First-principles data

- Mn1 Nb1 Si1 [P$\bar{6}$2m], (11$\bar{2}$0) surface: r2SCAN γ$_{surf}$ 2.49 J m-2
- Al4 B10 Fe1 Mn9 Zn1 [Amm2], (104) surface: r2SCAN γ$_{surf}$ 1.83 J m-2
- Ge4 Sr1 [R$\bar{3}$m], (0001) surface: r2SCAN γ$_{surf}$ 0.66 J m-2
- O3 Sc1 Ti1 [R$\bar{3}$], (0001) surface: r2SCAN γ$_{surf}$ 1.21 J m-2
- Ba5 Nb2 Rb1 Te10 [I422], (101) surface: r2SCAN γ$_{surf}$ 0.30 J m-2
- NiGa [P213], (210) surface, no spin: r2SCAN γ$_{surf}$ 1.61 J m-2
- NaHgAs [Fddd], (110) surface: r2SCAN+rVV10 γ$_{surf}$ 0.44 J m-2
- MgSb2S4 [Cmc21], (023) surface: r2SCAN+rVV10 γ$_{surf}$ 0.34 J m-2
- Be1 Cu2 Ge1 Se4 [I$\bar{4}$], (213) surface: r2SCAN+rVV10 (remark: may be polar) γ$_{surf}$ 0.68 J m-2
- SrBr$_{2}$ (strontium bromide) [Pnma], (201) surface: r2SCAN γ$_{surf}$ 0.17 J m-2
- La6Mg5Ti5O24 [P-1], (10-1) surface: r2SCAN γ$_{surf}$ 1.15 J m-2
- TiO$_{2}$ (titanium dioxide) [I$\bar{4}$2d], (101) surface: r2SCAN (remark: perhaps lowered by a distortion) γ$_{surf}$ 1.32 J m-2 [measured: TiO2 (rutile, P42/mnm): mean surface energy 2.2 J/m² (anhydrous surface)]
- Ge2 Mn1 [I4/mcm], (110) surface: r2SCAN γ$_{surf}$ 0.99 J m-2
- Br1 In1 Pb3 Se3 [Pm$\bar{3}$m], (100) surface: r2SCAN+rVV10 γ$_{surf}$ 0.30 J m-2
- Al1 Mn1 Ta1 [Cmcm], (130) surface: r2SCAN γ$_{surf}$ 2.33 J m-2
- YMgZrN3 [C2/m], (10-1) surface: r2SCAN γ$_{surf}$ 1.17 J m-2